Simulation summary

TlSe-type In0.5Ga0.5Se, -3% (100) biaxial strain by LDA => volume per atom 23 Å^3/atom